tetragonal lanthanum cobalt germanide LaCo$_2$Ge$_2$ (116) surface (I4/mmm) / DFT-r2SCAN / E$_{vac}$ − E$_F$ 3.77 eV